crystal, symmetry, method, RPA atomic volume [Å3/atom]
tetragonal Li2MgTiO4, P4/nmm, the RPA on the volume (on PBEsol's orbitals), 8.83